First-principles data

4H-SiC, F-vacancy pair (F_i–V_Si), 4H polytype, Si(h) site, q = 0, S = 3/2, symmetry ~Cs
functional: HSE06
remark: a state with opposed spins is lower; not HSE06's ground state
combined contribution of all carbon atoms to the net spin magnetisation: 2.69 electrons
combined contribution of all fluorine atoms to the net spin magnetisation: 0.13 electrons
combined contribution of all silicon atoms to the net spin magnetisation: 0.18 electrons

an extra Cd atom in amorphous InGaZnO4, charge +2, Fermi level at mid-gap, mean over cells' lowest sites
functional: HSE06 on r²SCAN geometries
remark: not checked against measurements; a learned potential made the glass; the glass settled further in some cells
incorporation energy relative to an isolated Cd atom: -3.14 eV

amorphous indium gallium zinc oxide with an atomic ratio of In:Ga:Zn = 3:1:1, In atom (bonded to 6 O at 2.05 to 2.47 Å), undefected host, quenched structure no. 1
functional: HSE06 on r²SCAN geometries
remark: such values missed their lab check, which had only other elements; a learned potential made the glass
nuclear quadrupole interaction constant C_Q(¹¹⁵In): 304 MHz

amorphous In-Ga-Zn oxide (In:Ga:Zn = 1:1:4), Ga atom (bonded to 4 O; 2.35 Å from the defect) at interstitial H (charge -1; as H on metal; nearest metals In at 1.8 Å, Ga at 2.4 Å, Zn at 2.6 Å, Zn at 2.7 Å and Ga at 3.3 Å)
functional: r2SCAN
remark: such values missed their lab check; a learned potential made the glass; usually not the lowest form at this charge
gallium-71 quadrupolar coupling C_Q: -25.3 MHz
quadrupolar asymmetry parameter ηQ: 0.42

gaseous GaCl3(SMe2), name: trichloro(dimethyl sulfide)gallium
functional: ωB97M-V without VV10//ωB97X-D3(BJ)
remark: not checked against measurements
rotationally averaged electronic polarisability in the static limit: 17.2 Å3

hydrogen-covered silicon (001)-2×1 surface with a single subsurface gallium atom immediately under the reacting site, reaction H* + H* → H2(g) (recombinative desorption) at the two atoms of one dimer (Si-H and Si-H), 2.36 nm² simulation cell
functional: transition-state theory on rev-vdW-DF2//r²SCAN+rVV10
remark: r2SCAN+rVV10 missed its lab check on barriers
log10 of the rate coefficient for crossing the barrier, in s⁻¹, at 400 °C: -1.5
log10 of the rate coefficient for crossing the barrier, in s⁻¹, at 600 °C: 1.9
log10 of the rate coefficient for crossing the barrier, in s⁻¹, at 800 °C: 4.0
log10 of the rate coefficient for crossing the barrier, in s⁻¹, at 1000 °C: 5.4

bixbyite In2O3 [No. 206], N incorporated on the O sublattice (N_O), energetically preferred configuration in each charge state
functional: HSE06
remark: the supercell may bias an open shell's anisotropy; not checked against measurements
hydrostatic strain-induced shift in formation energy for charge state q = 0 at ΔV/V = -1.5%: 41 meV
hydrostatic strain-induced shift in formation energy for charge state q = 0 at ΔV/V = +1.5%: -40 meV
formation energy shift for q = 0 under -2% in-plane biaxial strain on (001), energetically preferred orientation: -8 meV
formation energy shift for q = 0 under +2% in-plane biaxial strain on (001), energetically preferred orientation: -103 meV
strain-induced shift in formation energy for the lowest-energy defect orientation, uniaxial stress along [110], -1% strain, q = 0: -2 meV
strain-induced shift in formation energy for the lowest-energy defect orientation, uniaxial stress along [110], +1% strain, q = 0: -33 meV

InGaZnO4 (amorphous, quench rate = 270 K/ps), Ga atom (bonded to 4 O; 3.32 Å from the defect) at an O vacancy holding two H (charge +2; as one H on metal and a hydroxyl; the missing O was bonded to 3 Zn; nearest metals Zn at 1.8 Å, Zn at 2.2 Å, Zn at 2.5 Å, Zn at 3.2 Å and In at 3.7 Å)
functional: LAK on r²SCAN geometries
remark: such values missed their lab check; a learned potential made the glass
gallium-71 quadrupolar coupling C_Q: 15.8 MHz

Mg1 O1, Au incorporated on the Mg sublattice (Au_Mg)
functional: DD-RSH-CAM
Au–O nearest-neighbour bond length for charge 0: 2.18 Å
displacement of Au from the lattice site in charge state 0: 0.00 Å
Au–O nearest-neighbour bond length for charge -1: 2.33 Å
displacement of Au from the lattice site in charge state -1: 0.01 Å
Au–O nearest-neighbour bond length for charge -2: 2.41 Å
displacement of Au from the lattice site in charge state -2: 0.01 Å

Ta(CH3OH)(NH2) adsorbed on N-terminated ε-TaN(10-11)
functional: RPBE//rev-vdW-DF2
remark: the same calculation in rev-vdW-DF2 missed its lab check
formation energy relative to Ta(s), CH4(g), H2O(g), NH3(g) and H2(g): 0.47 eV

amorphous Al2O3 with 7.2 OH per nm², reaction OctPO3H2 → C8H18O3P* + H* (by O-H scission; OctPO3H2 = octylphosphonic acid), 2.22 nm² cell, gas at 10 Pa
functional: transition-state theory on r²SCAN+rVV10
remark: this method missed its lab check on sticking probabilities; one patch of a glass that a learned potential made; other bonds change too; the slab has a lower form
log kb (base 10, backward reaction, s⁻¹) at 250 °C: 8.5

bare RuAl(110) surface, surface Ru atom (bonded to 6 Al and 4 Ru, and to C and Mg of the adsorbate; 0.2 Å above the adsorbate-free surface's top heavy atom; one of 2 alike) beside intact adsorbed MgCp2, at a coverage of 1.00/nm²
functional: PBEsol ΔSCF on r²SCAN+rVV10 geometries
remark: its lab check passed, but had no case like this; partly dissociated, with a bond stretched by over 18%; at best metastable, as a reacted form is lower
Ru 3d5/2 binding energy shift relative to the substrate peak: 0.13 eV